First-principles data

substrate-free ZrO2 film 6 cation layers thick, cut parallel to the (100) plane of the antipolar Pbca crystal, hkl relative to a 10.1 Å × 5.3 Å × 5.1 Å cell, unpassivated
functional: r²SCAN+rVV10
remark: not checked against measurements
mean cation–anion bond length in cation layer 1 (numbered from the surface, average of the two faces): 2.088 angstrom
mean cation–anion bond length in cation layer 2 (numbered from the surface, average of the two faces): 2.147 angstrom
mean cation–anion bond length in cation layer 3 (numbered from the surface, average of the two faces): 2.153 angstrom

brookite TiO2(210) (Pbca, free-standing slab, 3 cation layers), hkl relative to a 9.2 Å × 5.4 Å × 5.1 Å cell, unpassivated
functional: r²SCAN+rVV10
remark: not checked against measurements
mean cation–anion bond length in cation layer 1 (numbered from the surface, average of the two faces): 1.910 angstrom
mean cation–anion bond length in cation layer 2 (numbered from the surface, average of the two faces): 1.937 angstrom

unsupported (001) nanosheet comprising 4 cationic layers of orthorhombic Pca21-Hf0.5Zr0.5O2, 2 O removed per 26 Å² on each side and 2 F added for each one removed, polar axis along [001], Hf and Zr on alternating planes, faces identified by the as-cut polarization
functional: r²SCAN+rVV10
remark: not checked against measurements; the film left that phase as it relaxed, and what it became depends on the search
average bond distance in metal layer 1 counting from the positively polarised surface: 2.086 angstrom
average bond distance in metal layer 2 counting from the positively polarised surface: 2.120 angstrom
average bond distance in metal layer 3 counting from the positively polarised surface: 2.120 angstrom
average bond distance in metal layer 4 counting from the positively polarised surface: 2.086 angstrom

a free-standing (100) film of 8 cation layers cut from tetragonal (P42/nmc) HfO2, indexed on a 3.6 × 3.6 × 5.2 Å cell, with 5 H2O taken up on each face per 37 Å² cell
functional: r²SCAN+rVV10
remark: not checked against measurements; it may have no barrier to the lower form; only metastable
mean cation–anion bond length in cation layer 1 (numbered from the surface, average of the two faces): 2.126 angstrom
mean cation–anion bond length in cation layer 2 (numbered from the surface, average of the two faces): 2.153 angstrom
mean cation–anion bond length in cation layer 3 (numbered from the surface, average of the two faces): 2.158 angstrom
mean cation–anion bond length in cation layer 4 (numbered from the surface, average of the two faces): 2.147 angstrom